First-principles data

r²SCAN+rVV10 run on tetragonal (P42/nmc) Hf0.5Zr0.5O2 with Sr on 3.12% of the cation sites, compensating vacancies on 1.56% of the O sites and uncompensated vacancies on 3.12% of the O sites, stress-free, one quasi-random Zr16Hf15SrO61 cell (remark: the tetragonal cell is distorted, and is tetragonal only on average) finished: mean Bader charge of Sr = 1.60 e, mean Bader charge of Hf = 2.73 e, mean Bader charge of Zr = 2.55 e, mean Bader charge of O = -1.37 e